{"formula": "TeSO6", "sg": "#148", "case": "at 3 GPa", "xc": "GW (G₀W₀@PBEsol)", "theoretical min. direct gap [eV]": 3.023}
{"formula": "Sb2Te3", "case": "sheet", "xc": "PBEsol", "theoretical min. direct gap [eV]": 0.758}
{"formula": "Au2ZnSiSe4", "sg": "#82", "xc": "HSE06", "theoretical min. direct gap [eV]": 0.838}
{"formula": "In4Ga4P5As3", "sg": "#8", "xc": "PBE", "theoretical min. direct gap [eV]": 0.282}
{"formula": "germanium(IV) oxide (GeO2)", "sg": "#205", "xc": "PBE0@PBE", "theoretical min. direct gap [eV]": 3.443, "experimental value": "GeO2 (rutile, P42/mnm): band gap 4.68 eV"}
{"formula": "2H-plumbous iodide", "case": "-3.6% biaxial strain in the (0001) plane, other dimensions held", "xc": "HSE06@PBE", "theoretical min. direct gap [eV]": 2.686, "experimental value": "unstrained PbI2 (P-3m1): band gap 2.32 eV (298 K, direct)"}
{"formula": "Mo3WSe8", "sg": "Pmm2", "xc": "PBE0", "theoretical min. direct gap [eV]": 2.307}
{"formula": "zinc-blende CuCl", "sg": "F-43m", "xc": "GW (G₀W₀@PBE)", "theoretical min. direct gap [eV]": 1.197, "experimental value": "band gap 3.4 eV (direct)"}
{"formula": "CrCl6", "sg": "Im-3m", "case": "on the lattice of MoCl6", "xc": "rev-vdW-DF2", "remark": "doubtful: the gap is so narrow that the bands may be crossed or inverted", "theoretical min. direct gap [eV]": 0.209}
{"formula": "SnPtS3Se", "sg": "P3m1", "case": "+1.6% biaxial strain in the (0001) plane", "xc": "PBE+D3(BJ)", "theoretical min. direct gap [eV]": 1.094}
{"formula": "copper monobromide-IV", "case": "+2.25% biaxial strain in the (001) plane, other dimensions held", "xc": "HSE06", "remark": "doubtful: a control may not isolate what it is meant to, or may not be quite as described", "theoretical min. direct gap [eV]": 2.460, "experimental value": "unstrained CuBr (zincblende, F-43m): band gap 3.07 eV (4 K, two-photon absorption)"}
{"formula": "BaSr2Sn3O9", "sg": "#123", "xc": "PBEsol", "theoretical min. direct gap [eV]": 1.867}